Q: What does PBEsol give for Mg3TeO6 (R-3)?
A: The ε_s is 9.

Task: estimate the PBE result for ferroelectric LiNbO3 (R3c).
Answer: ε_s 37
Measurements on it find a static permittivity of 28 (single crystal, 298 K, component along modulating field).

Q: What does PBE give for CaF2 (Fm-3m)?
A: The ε_s is 9.
As measured, it has a static permittivity of 6.79 (fluorite, radio frequency).

Task: estimate the PBEsol result for Ba2F2BrI (P4mm).
Answer: ε_s 10

Q: What does PBE give for La2ScAlO6 (R-3)?
A: The ε_s is 39.

Task: estimate the PBEsol result for Na3Y3Se2S4 (P-1).
Answer: ε_s 14

Task: estimate the PBE result for Al2GaP3 (Cmc21).
Answer: ε_s 11

Task: estimate the PBE result for B3PN2 (Cmc21).
Answer: ε_s 8